First-principles data

## TiNb5NiPt [Pmm2]
SevenNet-0 (machine-learned potential) results
lowest q = 0 optical phonon frequency ν_opt (minus sign if imaginary): 82.60 1/cm

## In4GeSb2Se [I-42m]
PBEsol results
lowest q = 0 optical phonon frequency ν_opt (minus sign if imaginary): 37.83 1/cm

## C₁₈H₁₀S₂ [P2₁/c]
DD-PBE0 results
calculated Eg^dir: 3.858 eV

## FePSe [P2₁/c], +1.5% uniaxial strain along [001]
SevenNet-0 (machine-learned potential) results
volume: 14.6 A^3/atom

## cesium rubidium copper antimonide Cs₄RbCuSb₂ [R3̄m]
HSE06 results
length of lattice vector a: 6.474 Å
length of lattice vector c: 29.65 Å
ρ: 4.278 g cm⁻³
avg. NN distance rNN: 3.368 Å
shortest Sb–neighbor distance in the first coordination shell: 2.519 Å
maximum distance from Sb to its first-shell neighbors: 2.519 Å

## hafnium niobium oxide HfNb₃O₈ [R3̄m], +2% biaxial strain in the (0001) plane
PET-OMAD-S (machine-learned potential) results
volume: 10.4 A^3/atom

## Tl₆AlGaPtO₈ [F4̄3m]
PBEsol results
electron effective mass: 0.13 m₀

## AlB2-type TaB₂
r²SCAN results
N(E) within ~0.2 eV of EF: 0.321 states/eV per atom
mean carrier speed at the Fermi energy: 9.067 10⁵ m/s